Compound; Case; Functional; Remark; 0 K thermochemical limit for the reaction [eV]
gas-phase dissociative electron attachment e⁻ + Al(NMe2) → Al⁻ + NMe2; -; r2SCAN-D4//ωB97X-D3(BJ); not checked against measurements; 2.95
the gas-phase ion-pair formation e⁻ + GaHFCl → GaHF⁺ + Cl⁻ + e⁻; -; PBE0-D3(BJ)//ωB97X-D3(BJ); not checked against measurements; 8.74
gas-phase electron-impact dissociative ionization e + RuCl2(NH2) → RuCl(NH2)⁺ + Cl + 2e; -; ωB97M-V//ωB97X-D3(BJ); not checked against measurements; 11.60
reaction NbOCl(g) + e⁻ → NbCl⁺(g) + O⁻(g) + e⁻; -; CCSD(T)//ωB97X-D3(BJ); "not checked against measurements; some of this molecule's thresholds have a large triples correction"; 13.41
gas-phase dissociative electron attachment e⁻ + Ge(CH2SiMe3)Cl3 → Ge(CH2SiMe3)Cl2 + Cl⁻; -; B2GP-PLYP-D3(BJ)//ωB97X-D3(BJ); not checked against measurements; 0.46
gas-phase ion-pair formation e⁻ + Ti(NH2)2(NMe2)2 → Ti(NH2)2(NMe2)⁺ + NMe2⁻ + e⁻; -; r2SCAN-D4//ωB97X-D3(BJ); not checked against measurements; 8.68
reaction CH2FCF3(g) + e⁻ → CH2FCF2⁺(g) + F⁻(g) + e⁻; parent molecule: 1,1,1,2-tetrafluoroethane; r2SCAN-D4//ωB97X-D3(BJ); not checked against measurements; 10.27
Cl atom elimination from PCl4 upon gas-phase electron capture to leave the PCl3⁻ anion; -; B2GP-PLYP-D3(BJ)//ωB97X-D3(BJ); not checked against measurements; -0.41
gas-phase dissociative ionization e⁻ + SeH(NMe2) → Se(NMe2) + H⁺ + 2 e⁻; -; ωB97M-V//ωB97X-D3(BJ); not checked against measurements; 16.17
Cl atom elimination from BOCl2 upon gas-phase electron capture to leave the BOCl⁻ anion; -; ωB97M-V//ωB97X-D3(BJ); not checked against measurements; 1.00
gas-phase dissociative electron attachment e⁻ + BMeI → BMe + I⁻; -; CCSD(T)//ωB97X-D3(BJ); not checked against measurements; -0.63
the gas-phase dissociative electron attachment e⁻ + PFCl → PF + Cl⁻; -; CCSD(T)//ωB97X-D3(BJ); not checked against measurements; -0.11